At the HSE06@PBE level, the (110) surface plane of AlAs (12.1 Å thick film) shows a calculated E_gap of 1.70 eV. In experiments on bulk AlAs (F-43m), the band gap is 2.16 eV (298 K).